Calculations on a Si dangling bond (backed by three N) near the interface of Si3N4 on GaN(1-100) (4.5 Å into the amorphous Si3N4 from interface 1) with HISS (remark: one site in one model; a metastable level in HSE06; the same calculation in HSE06 missed its lab check) yield an ε(+1/0) − E_VBM, GaN of 3.59 eV and an ε(0/-1) − E_VBM, GaN of 3.78 eV.